Ba2SrPt7B2 in R-3m
functional: r2SCAN
barium 5p occupation number per atom: 5.9
centroid of the occupied Ba 5p PDOS (EF = 0): -13.58 eV
platinum 5d occupation number per atom: 9.1
centroid of the occupied Pt 5d PDOS (EF = 0): -3.51 eV
boron 2p occupation number per atom: 2.6
centroid of the occupied B 2p PDOS (EF = 0): -5.25 eV

CrSnSeF2 in P4/mmm
functional: r2SCAN
chromium 3d occupation number per atom: 4.3
centroid of the occupied Cr 3d PDOS (EF = 0): -2.60 eV
tin 5s occupation number per atom: 1.9
centroid of the occupied Sn 5s PDOS (EF = 0): -6.76 eV
tin 5p occupation number per atom: 1.3
centroid of the occupied Sn 5p PDOS (EF = 0): -3.77 eV

LaMg2Sb2 in I4/mmm
functional: r²SCAN+rVV10
antimony 5p occupation number per atom: 4.3
centroid of the occupied Sb 5p PDOS (EF = 0): -3.19 eV

SrGa in Pnma
functional: r2SCAN
gallium 4s occupation number per atom: 1.4
centroid of the occupied Ga 4s PDOS (EF = 0): -5.88 eV
gallium 4p occupation number per atom: 2.9
centroid of the occupied Ga 4p PDOS (EF = 0): -1.49 eV

YScMgGa in F-43m
functional: r2SCAN
yttrium 4d occupation number per atom: 2.5
centroid of the occupied Y 4d PDOS (EF = 0): -1.74 eV
scandium 3d occupation number per atom: 1.9
centroid of the occupied Sc 3d PDOS (EF = 0): -1.25 eV
gallium 4s occupation number per atom: 1.3
centroid of the occupied Ga 4s PDOS (EF = 0): -6.48 eV

Zr2Se2S in C2/c
functional: r2SCAN
zirconium 4d occupation number per atom: 2.9
selenium 4p occupation number per atom: 4.6
centroid of the occupied Se 4p PDOS (EF = 0): -3.93 eV
sulfur 3p occupation number per atom: 4.5
centroid of the occupied S 3p PDOS (EF = 0): -4.76 eV

CaYAuSi3 in Fmmm
functional: r2SCAN
yttrium 4d occupation number per atom: 2.2
centroid of the occupied Y 4d PDOS (EF = 0): -2.68 eV
gold 5d occupation number per atom: 9.6
centroid of the occupied Au 5d PDOS (EF = 0): -5.98 eV
silicon 3p occupation number per atom: 3.2
centroid of the occupied Si 3p PDOS (EF = 0): -3.81 eV

AlRhSe3 in Pnma
functional: r2SCAN
aluminum 3p occupation number per atom: 1.6
rhodium 4d occupation number per atom: 8.0
VBM-referenced center of mass of the occupied Rh 4d partial DOS: -2.14 eV
selenium 4p occupation number per atom: 4.4
VBM-referenced center of mass of the occupied Se 4p partial DOS: -2.90 eV

W4Mo3 in C2/m
functional: r2SCAN
tungsten 5d occupation number per atom: 4.9
centroid of the occupied W 5d PDOS (EF = 0): -3.17 eV
molybdenum 4d occupation number per atom: 5.2
centroid of the occupied Mo 4d PDOS (EF = 0): -3.09 eV

Ba5Ru2O10 in C2221
functional: r2SCAN
barium 5p occupation number per atom: 5.9
VBM-referenced center of mass of the occupied Ba 5p partial DOS: -11.32 eV
ruthenium 4d occupation number per atom: 5.6
VBM-referenced center of mass of the occupied Ru 4d partial DOS: -4.13 eV
oxygen 2p occupation number per atom: 5.1
VBM-referenced center of mass of the occupied O 2p partial DOS: -2.45 eV

CuIr2Te4 in Fd-3m
functional: r2SCAN
copper 3d occupation number per atom: 9.8
centroid of the occupied Cu 3d PDOS (EF = 0): -2.79 eV
iridium 5d occupation number per atom: 8.1
centroid of the occupied Ir 5d PDOS (EF = 0): -2.91 eV
tellurium 5s occupation number per atom: 1.8
centroid of the occupied Te 5s PDOS (EF = 0): -11.99 eV

Ca8Cu2Ga in Cm
functional: r2SCAN
copper 3d occupation number per atom: 9.9
centroid of the occupied Cu 3d PDOS (EF = 0): -2.97 eV
gallium 4s occupation number per atom: 1.7
centroid of the occupied Ga 4s PDOS (EF = 0): -5.63 eV
gallium 4p occupation number per atom: 3.7
centroid of the occupied Ga 4p PDOS (EF = 0): -1.13 eV

ScCoGe in P4/nmm
functional: r2SCAN
germanium 4p occupation number per atom: 3.3
centroid of the occupied Ge 4p PDOS (EF = 0): -3.24 eV

La6Pd13Zn4 in Im-3m
functional: r2SCAN
lanthanum 5d occupation number per atom: 2.1
centroid of the occupied La 5d PDOS (EF = 0): -2.63 eV
lanthanum 4f occupation number per atom: 0.2
centroid of the occupied La 4f PDOS (EF = 0): -2.62 eV
palladium 4d occupation number per atom: 9.3
centroid of the occupied Pd 4d PDOS (EF = 0): -3.14 eV

In4Ga5Bi in Pmmn
functional: r2SCAN
indium 5s occupation number per atom: 1.2
centroid of the occupied In 5s PDOS (EF = 0): -4.95 eV
indium 5p occupation number per atom: 1.7
gallium 4s occupation number per atom: 1.2
centroid of the occupied Ga 4s PDOS (EF = 0): -5.86 eV
gallium 4p occupation number per atom: 1.9

Li3HTe in Pm-3m
functional: r2SCAN
hydrogen 1s occupation number per atom: 1.6
VBM-referenced center of mass of the occupied H 1s partial DOS: -3.23 eV
tellurium 5s occupation number per atom: 1.8
VBM-referenced center of mass of the occupied Te 5s partial DOS: -10.38 eV
tellurium 5p occupation number per atom: 5.3
VBM-referenced center of mass of the occupied Te 5p partial DOS: -1.84 eV